DFT results

Q: What does GGA-PBEsol give for randomly placed Si atoms on Ti sites in TiSi2 in Fddd (2.9 per 100 lattice sites, or 9% of the Ti sites)?
A: The crystallographic density D_x is 4.09 g/cc and the volume change relative to the perfect crystal with the same number of lattice sites (uncertainty at least 0.5 percentage points) is 0.5 %.

Task: estimate the r2SCAN+rVV10 result for P21/c HfO2 with 6.25% of the cations replaced by Ca, charge-balanced by O vacancies at 3.12% site concentration (no applied stress, one SQS realization with cell contents Hf30Ca2O62).
Answer: volumetric mass density 9.623 g/cc and effective polar phonon frequency ω_eff 340 cm-1

Task: estimate the r2SCAN+rVV10 result for (Mg, Ta)-codoped w-AlN with Mg on 16.7% and Ta on 8.33% of cation sites ((0001) film, -1% biaxial strain, one Al36Mg8Ta4N48 SQS).
Answer: volumetric mass density 4.080 g/cc, effective polar phonon frequency normal to the c axis 647 cm-1 and effective polar phonon frequency along the c axis 584 cm-1

Q: What does r2SCAN+rVV10 give for Be-doped tetragonal (P42/nmc) ZrO2 with Be on 3.12% of cation sites and compensating vacancies on 1.56% of O sites (epitaxially strained to the (111) plane of the polar phase at +2% biaxial strain, in its own lowest-energy orientation, single Zr31BeO63 SQS) (remark: the tetragonal cell is distorted, and is tetragonal only on average)?
A: The volumetric mass density is 5.849 g/cc and the effective polar phonon frequency ω_eff is 256 cm-1.